When interstitial C next to a vacancy of Si in NbSi2 [P6222] is calculated with RPBE (remark: not checked against measurements), the formation energy relative to the C_Si substitution is 0.03 eV, the E_f − E_f,min for C sites, Nb-rich limit bounded by zero native defect formation energy is 0.03 eV, the E_f − E_f,min for C sites, Si-rich limit bounded by zero native defect formation energy is 2.30 eV and the E_f − E_f,min for C sites at mid-range chemical potentials is 0.47 eV.